Compound	Symmetry	Method	Computed band gap [eV]	experiment
1T-molybdenum(IV) sulfide	P-3m1, trigonal	r2SCAN+D4	0.0	-
Ca2SnTe3	Immm, orthorhombic	HSE06 hybrid DFT	1.6	-
SrSn3O4	P-62c	HSE06 hybrid DFT	2.4	-
KNaSnS3	Pnma, orthorhombic	HSE06 hybrid DFT	2.0	-
α-AgSO4	C2/c	r2SCAN meta-GGA	0.6	-
CsPd2S3	R-3m	HSE06 hybrid DFT	1.8	-
LaCo2Al	Pmma, orthorhombic	r2SCAN meta-GGA	0.0	-
NaAc3GeS3	Pm-3m, cubic	HSE06 hybrid DFT	0.0	-
GaAlGe2Se2	R3m, rhombohedral	r2SCAN+rVV10	1.0	-
PbS (lead sulphide)	Cmcm, orthorhombic	HSE06+D3	1.5	PbS (Fm-3m): band gap 0.41 eV (direct)
Hg2HfBr6	P-1, triclinic	r2SCAN+rVV10	2.4	-
ThP2O7 (thorium diphosphate)	P2_1, monoclinic	HSE06 hybrid DFT	7.3	-
KXe34F	P-6m2, hexagonal	rev-vdW-DF2	0.2	-
TaPt3	Pm-3m	r2SCAN meta-GGA	0.0	-
olivine-type Ca2SiSe4	-	HSEsol	3.4	-
Ta2N	P-3m1	r2SCAN meta-GGA	0.0	Ta2N (hexagonal, P63/mmc): band gap 0 eV (metallic, no gap)